Simulation summary

* the gas-phase dissociative electron attachment e⁻ + Hf(OMe)3(OSiMe3) → Hf(OMe)3 + OSiMe3⁻: B2GP-PLYP-D3(BJ)//ωB97X-D3(BJ) (remark: not checked against measurements) thermochemical threshold energy at 0 K 3.15 eV
* Si–N bond cleavage in water of the SiON model cluster Si(OSiH3)3–NHSiH3 by F⁻ accompanied by NH4⁺, 3 further explicit waters, etchant at 1 mol/L, its parts already together, associative path: ωB97M-V/C-PCM//B3LYP-D4 (remark: this method missed its lab check; ωB97M-V's Si-N barriers are far below those from measured etch rates) Gibbs energy barrier at 25 °C (largest rise from the reactants or any minimum reached first) 58.3 kJ/mol, log10 of the Eyring rate per bond in s⁻¹ (25 °C, 1 mol/L of preassociated etchant) 2.6
* isolated Co adatom on Ru(0001) with 25% Sb in the top layer: r2SCAN+rVV10 (remark: not checked against measurements; the slab's magnetism may be an artefact; the added element's arrangement is assumed) hopping diffusion barrier in the easiest direction 0.636 eV, barrier for exchange with a surface atom 0.782 eV
* perovskite-phase SrTiO3 with Ba occupying 6 of the Sr sites and Hf occupying 6 of the Ti sites in 8 formula units, one quasi-random cell, stress-free, space group Cm: LDA (remark: not checked against measurements) calculated band gap 2.88 eV
* adsorbed I atom on the Si-terminated NbSi2(10-12) surface precovered with 7.8 F atoms/nm², 1.53 nm² cell: rev-vdW-DF2 (remark: the surface itself rearranges; the layer has a lower arrangement that the search missed) net Bader charge on the adsorbate -0.33 e, work function change on adsorption -0.16 eV, highest harmonic wavenumber of the adsorbate 125 cm-1
* α-Al2O3 (R-3c), carbon–copper complex (C(O)–Cu(i)), charge +1, spin 1, about C1 symmetry, nucleus: Cu with 1 C at 1.89 Å, 5 O at 1.98 to 2.11 Å and 2 Al at 2.21 to 2.27 Å, part of the defect, 1.89 Å from the atom with the most spin: DD-PBE0 on HSE06 geometries (remark: transition-metal guests' couplings missed their lab check; much of the isotropic part may be the PAW potential's error; the orbital term is left out, and may be large) isotropic ⁶³Cu hyperfine coupling a 93.4 MHz
* α-quartz SiO2 (P3221), aluminum–aluminum complex (Al(Si)–Al(Si)), in its lowest form at each charge: HSEsol (remark: not checked against measurements) relaxation volume (charge -1, Fermi level at the valence band top) 19.8 Å³, relaxation volume (charge -1, Fermi level at the conduction band bottom) 3.2 Å³
* V_O near the a-La2O3/a-HfO2 interface, 0.5 Å into the amorphous La2O3 from interface 1, at a site bonded to 1 Hf + 3 La: HSE06 (remark: one site in one model; the glass itself may hold the carrier; this method missed its lab check) vertical level above valence band of amorphous La2O3 (charge -1 to -2) 5.02 eV, relaxation energy after the vertical transition (charge -1 to -2) 0.46 eV, vertical level above valence band of amorphous La2O3 (charge -2 to -1) 3.93 eV, relaxation energy after the vertical transition (charge -2 to -1) 0.63 eV, mass-weighted displacement ΔQ between the charge states (-1/-2) 3.4 amu^½ Å
* carbon in-diffusion at Mo(100), 1.3 C atoms/nm², from its most stable site up to 2.15 Å deep to that 2.15 to 4.3 Å deep: rev-vdW-DF2 (remark: this method missed its lab check) overall barrier (without zero-point energy) 2.09 eV, zero-point correction to the barrier -0.04 eV, rate prefactor (300 °C) 8.7e+12 s⁻¹
* vacuum-separated HfO2 (101) slab containing 6 cation planes and constructed from the tetragonal structure (space group P42/nmc), indexed on a 3.6 × 3.6 × 5.2 Å cell, bare, doped with 2 In for Hf and 1 O vacancy per 45 Å² cell, dopants in the middle layers: one-shot HSE06 on r2SCAN+rVV10 orbitals and geometries (remark: not checked against measurements; the doped film is only metastable; the k-mesh can miss a band edge) electron affinity (face with the higher vacuum level) 2.75 eV
* beta-Ga2O3 (C2/m), molybdenum-on-gallium substitution, tetrahedral Ga site, charge +1, 2 unpaired electrons, no free-carrier scattering, 1e20 defects/cm³: r2SCAN + T-matrix and Boltzmann transport (remark: this method missed its lab check on dopants that give free carriers; the defect's scattering is probably a little low; leaves out scattering by the defect's spin or reorientation) mean phonon-defect scattering rate (1.5 THz) 93 ns⁻¹, mean phonon-defect scattering rate (2 THz) 150 ns⁻¹, mean phonon-defect scattering rate (3 THz) 70 ns⁻¹, mean phonon-defect scattering rate (4 THz) 52 ns⁻¹, mean phonon-defect scattering rate (6 THz) 49 ns⁻¹
* interstitial H defect in the near-interface region of an amorphous Al2O3/monolayer WSe2 stack, 0.4 Å into the monolayer WSe2 from interface 2, bonded to 1 O at charge +1, bonded to 2 Al at charge -1: r2SCAN+rVV10 (remark: one site in one model; its depth differs with its charge; the same calculation in HSE06 missed its lab check) transition level above valence band of monolayer WSe2 (+1/-1) 1.01 eV
* in-plane diffusion of Si in the Σ = 7 (321)[-111] symmetric tilt grain boundary of Ir (fcc): PBEsol (remark: the same calculation in r2SCAN missed its lab check) segregation energy from its most stable site in bulk Ir (negative if bound) -0.96 eV
* ferroelectric o-phase (Pca21) HfO2 (001) layer between two grounded Mo (110) contacts, 8 cation planes thick, bcc Mo strained to fit the film, abrupt single-domain model, polarization counted from cubic fluorite, with 1/2 O added for each outermost cation at its top interface, polarized toward the top interface: HSE06 band edges on the r2SCAN+rVV10 line-up (remark: this method missed its lab check) electron barrier (interface that the polarization points away from) 2.26 eV, electron barrier (interface that the polarization points toward) 2.08 eV, hole barrier (interface that the polarization points away from) 3.86 eV, hole barrier (interface that the polarization points toward) 4.04 eV
* monoclinic ZrO2 (P21/c), Mg on Zr's site next to Ta on Zr's site, charge 0, spin 1/2, about C1 symmetry, nucleus: Zr with 7 O at 2.03 to 2.27 Å, 2.2 Å from the atom with the most spin: r2SCAN on HSE06 geometries (remark: this charge is never the stable one; the isotropic part is numerically unsure by about 3 MHz; the isotropic part lacks core polarization; in a test radical the isotropic part was over 25% off the all-electron value) isotropic ⁹¹Zr hyperfine coupling a 10.8 MHz
* amorphous In-Ga oxide (In:Ga = 2:1), O atom (bonded to 1 In and 2 Ga; 3.90 Å from the defect) at an O vacancy (charge +2; the missing O was bonded to 3 In and 1 Ga; nearest metals In at 2.3 Å, Ga at 2.4 Å, In at 2.5 Å, In at 3.2 Å and Ga at 3.5 Å): HSE06 on r2SCAN geometries (remark: such values missed their lab check; a learned potential made the glass) quadrupole coupling C_Q of ¹⁷O 6.35 MHz
* the reaction SiHF* → SiF* + H* on Si-terminated ZrSi2(021) (axes c < a < b): rev-vdW-DF2 (remark: the barrier may be too low, as DFT didn't follow the whole path) Si-H distance in the transition state (breaking bond) 1.84 Å, magnitude of the transition state's imaginary frequency (rigid slab) 229 cm-1, net Bader charge on the adsorbate in the transition state -0.53 e, zero-point correction to the forward barrier -0.09 eV
* Sn substituting for W in amorphous WSi2, mean over sites: r2SCAN (remark: a learned potential made the glass) Bader charge of Sn 0.30 e, Bader volume of Sn 18.2 Å³, magnetic moment of Sn 0 μB, distance from Sn to its nearest atom 2.61 Å
* the aqueous cleavage of the Si-C bond of Si(OH)3-CH2F (a cluster model of a low-k film, as made or after a plasma) by HF, 3 further explicit waters, etchant at 1 mol/L, associative path: r2SCAN-D4/SMD//B3LYP-D4 (remark: this method missed its lab check) Gibbs energy of the reactant complex relative to the separated reactants (25 °C) 10.2 kJ/mol, Gibbs energy of the first transition state relative to the separated reactants (Si-F forms and H transfer, 25 °C) 46.8 kJ/mol, Gibbs energy of the intermediate relative to the separated reactants (adduct, 25 °C) 19.3 kJ/mol, Gibbs energy of the second transition state relative to the separated reactants (Si-C breaks and H transfer, 25 °C) 132.5 kJ/mol, Gibbs energy of the product complex relative to the separated reactants (25 °C) -115.1 kJ/mol
* intermediate of the gas-phase ligand exchange MgCp2 + AlCl3 → MgCpCl + AlCpCl2, singlet, with both the old and the new bonds: ωB97X-D3(BJ) Al-C distance (bond that the reaction forms) 2.01 Å, Al-C Mayer bond order (bond that the reaction forms) 1.06
* bare tetragonal SrTiO3(001), TiO2-ended, ordered monolayer of the carboxylic acid C13H26O2 (R-COOH → RCOO* + H*, R = dodecyl, H* on a surface anion), 3.3 molecules per nm², 1 per cell: rev-vdW-DF2 (remark: not checked against measurements) reaction energy per molecule (from the uncoated surface and the gas, negative if favourable) -3.10 eV, reaction energy per area (from the uncoated surface and the gas, negative if favourable) -10.2 eV/nm²
* a shorted capacitor of polar (Pca21) ZrO2 (001) between W(110) electrodes, 8 cation planes thick, bcc W strained to fit the film, abrupt single-domain model, polarization counted from cubic fluorite, with 1/2 N added for each outermost cation at its top interface, polarized away from the top interface: RPBE on r2SCAN+rVV10 geometries (remark: not checked against measurements; includes any change in the interface's reconstruction) energy change from the stoichiometric interface (relative to N2 at 0 K, uncorrected) -1.58 eV per N added
* β-Si3N4 (10-10) facet functionalized with NH2 at 4.5/nm² and NH at 4.5/nm², surface N atom (bonded to 2 H and Si, and to Si of the adsorbate; donating an H bond to N; level with the adsorbate-free surface's top heavy atom; one of 2 alike) beside intact adsorbed SiH2Cl2, coverage 0.76 per nm²: HSE06 ΔSCF on r2SCAN+rVV10 geometries (remark: its lab check passed, but had no case like this) core-level N 1s binding energy (from the vacuum level of the adsorbate-free surface, calibrated to one measured line) 403.44 eV, core-level N 1s binding-energy shift (relative to the substrate's own line) 2.04 eV
* h-BN (P63/mmc), nitrogen–silicon complex (N(B)–Si(B)), at the measured lattice, charge +1, atom: Si with 4 N at 1.66 to 1.94 Å, part of the defect: HSE06 ΔSCF on r2SCAN geometries (remark: such values missed their lab check; the frozen core may make Si's shifts 10 to 20% too large) core-level Si 2p binding-energy shift (relative to Si on B's site at charge +1) 0.11 eV
* Zr-doped PbTiO3 perovskite (1 Zr replacing Ti per 8 f.u.), stress-free, space group P4mm: r2SCAN+rVV10 (remark: not checked against measurements; functionals give different forms of the perovskite cell) mean bond length of Pb 2.631 Å, shortest bond of Pb 2.500 Å, effective coordination number of Pb 7.9, largest displacement of Pb from its ideal site 0.54 Å, mean bond length of Ti 1.915 Å, shortest bond of Ti 1.752 Å
* ClF3 on chlorinated monoclinic HfO2(-111) with 2.3 terminal and 6.9 bridging Cl per nm², coverage 0.76 per nm², reacted: split into F2Cl2 (with Cl from the surface, on Hf) and F (on Hf), 1 Cl-F bond opened: ωB97M-V//r2SCAN+rVV10 (remark: not checked against measurements; other products may be lower) reactive adsorption energy from the gas (negative if exothermic) -1.41 eV
* non-crystalline In-Zn oxide of metal composition In:Zn = 1:2, Zn atom (bonded to 4 O; 3.17 Å from the defect) at an O vacancy with one H 2.9 Å away (charge -1; as H on metal; the missing O was bonded to 4 Zn; the metals nearest to the vacant site are Zn at 1.5 Å, Zn at 1.6 Å, Zn at 1.8 Å, Zn at 2.3 Å and Zn at 3.2 Å): r2SCAN (remark: not checked against measurements; a learned potential made the glass; it may ionize in a larger cell; metals trap two of the electrons, and in HSE06 such forms are almost never as stable as charge +1; without the cell's charged background, about 0.2 eV higher per unit of positive charge; with the core hole its sign may differ) initial-state Zn 1s binding-energy shift (relative to its element's mean in the defect-free film) -0.18 eV, initial-state Zn 1s binding-energy shift (relative to the same atom without the defect) -0.34 eV
* CuAl (C2/m), H at a vacancy of Cu near Cu on Al's site, replacing one 4i Al atom whose nearest neighbor is Cu at 2.43 Å, cell with β = 125°: r2SCAN (remark: not checked against measurements) formation energy relative to that of H's most stable site (extreme Cu-rich limit, where a native defect costs no energy) 0.54 eV, formation energy relative to that of H's most stable site (extreme Al-rich limit, where a native defect costs no energy) 1.20 eV, formation energy relative to that of H's most stable site (chemical potentials midway between their two extremes) 0.77 eV
* Rh (Fm-3m), free-standing (111) slab, 3.08 nm thick,, 14 atomic layers, with 8 O atoms/nm² adsorbed in an ordered layer on the top face: r2SCAN density of states at the Fermi level (per atom of the conductor) 1.28 states/(eV atom)
* 4H-SiC, carbon–chlorine complex (C(Si)–Cl(C)), 4H polytype, charge +2, spin 1/2, on the hexagonal site of Si and the quasi-cubic site of C, about Cs symmetry, nucleus: Si with 4 C at 1.87 to 1.92 Å, 2.8 Å from the atom with the most spin, mean of 2 alike: PBEsol on HSE06 geometries net spin on the atom (in its Voronoi cell) 0.010 electrons
* non-crystalline In-Zn oxide of metal composition In:Zn = 1:5, O atom (bonded to 4 Zn; 3.03 Å from the defect) at interstitial H (charge -1; as a hydroxyl; nearest metals Zn at 2.4 Å, Zn at 2.6 Å, Zn at 2.7 Å, Zn at 2.9 Å and Zn at 3.0 Å): r2SCAN (remark: not checked against measurements; a learned potential made the glass; it may ionize in a larger cell; metals trap two of the electrons, and in HSE06 such forms are almost never as stable as charge +1; without the cell's charged background, about 0.2 eV higher per unit of positive charge; with the core hole its sign may differ) initial-state O 1s binding-energy shift (relative to its element's mean in the defect-free film) 0.30 eV, initial-state O 1s binding-energy shift (relative to the same atom without the defect) -0.12 eV
* GaSb (F-43m) with Sn on 3.12% of the Ga sites (5.5×10²⁰ cm⁻³), periodic array of neutral dopants, at the undoped r2SCAN+rVV10 lattice, no spin-orbit coupling: LAK on r2SCAN geometries (remark: not checked against measurements) Fermi level above the conduction band edge (undoped host with as many electrons in rigid bands) 0.464 eV, density of states at the Fermi level (undoped host with as many electrons in rigid bands) 3.2e+21 per eV per cm³